| Crystal | Space group | System | Functional | Remark | Result |
|---|---|---|---|---|---|
| rhombohedral Tl₃AsO₃ | R3m | - | PBE | doubtful | directionally averaged hole effective mass (harmonic mean) 1.047 m_0 |
| cubic GeSiO₄ | F4̄3m | - | r2SCAN | doubtful | directionally averaged hole effective mass (harmonic mean) 1.738 m_0 |
| rock-salt KBr | Fm-3m | at 2 GPa | PBEsol+D3(BJ) | - | directionally averaged hole effective mass (harmonic mean) 1.111 m_0 |
| NaCO2 | P21/c | -0.5% uniaxial strain along [010] | WC | doubtful | directionally averaged hole effective mass (harmonic mean) 5.629 m_0 |
| monoclinic GeSi₃O₈ | C2 | - | PBEsol | - | directionally averaged hole effective mass (harmonic mean) 2.393 m_0 |
| SrPbTi2O6 | P4/mmm | +1.2% biaxial strain in the (001) plane | PBE | doubtful | directionally averaged hole effective mass (harmonic mean) 1.694 m_0 |
| α-quartz SiO2 | P3221 | +2.4% biaxial strain in the (0001) plane | PBE | doubtful | directionally averaged hole effective mass (harmonic mean) 3.542 m_0 |
| antifluorite potassium oxide | Fm3̄m | - | vdW-DF2 | doubtful | directionally averaged hole effective mass (harmonic mean) 4.118 m_0 |
| monoclinic hafnium oxide | - | at 5 gigapascals | PBEsol | doubtful | directionally averaged hole effective mass (harmonic mean) 1.939 m_0 |
| tetragonal CdHgBr₄ | P4̄m2 | - | r²SCAN+D3(BJ) | - | directionally averaged hole effective mass (harmonic mean) 0.811 m_0 |
| SnGe3Si2N8 | Pm | +0.8% uniaxial strain along [010] | PBEsol | doubtful | directionally averaged hole effective mass (harmonic mean) 1.943 m_0 |
| monoclinic MgZnCl₄ | C2/m | under biaxial strain of +1.2% in the (100) plane | LDA | doubtful | directionally averaged hole effective mass (harmonic mean) 1.791 m_0 |
| monoclinic GeSi₂N₄ | Pm | -3% uniaxial deformation along [001], cell otherwise fixed | PBE | - | directionally averaged hole effective mass (harmonic mean) 1.114 m_0; longitudinal stress in uniaxial tension (+) or compression (−) -10.74 GPa |
| monoclinic CdHgS₂ | Cm | under uniaxial strain of +1% in the [100] direction | GLLB-SC | - | directionally averaged hole effective mass (harmonic mean) 0.257 m_0 |
| monoclinic Ga₇AlN₈ | Cm | - | GLLB-SC | - | directionally averaged hole effective mass (harmonic mean) 0.504 m_0 |
| rhombohedral ScInO₃ | R3c | - | mBJ | doubtful | directionally averaged hole effective mass (harmonic mean) 2.708 m_0 |